Computed values

AgZnH2 in P4/mmm | PBEsol | energy of formation 0.48 eV/atom